DFT results

[r²SCAN] orthorhombic perovskite lead zirconate in Pbam, orthorhombic, (001) surface: VBM depth below vacuum = 5.28 eV
[r²SCAN] hexagonal Y5Si3 in P63/mcm, hexagonal: density = 4.43 g/cm^3, energy above the lowest-energy combination of other phases = -54 meV/atom, atomisation energy per atom = 5.11 eV per atom, density of states at the Fermi energy = 0.51 per eV per atom [experiment: density 4.514 g/cm³ (X-ray)]
[r²SCAN] trigonal AlMg2Tm3 in P-3m1, trigonal (remark: 4f moments left out): total magnetic moment per atom = 0.00 μB per atom
[r2SCAN+rVV10] tetragonal GaZn3Y in I4mm, tetragonal: heat of formation = -0.47 eV per atom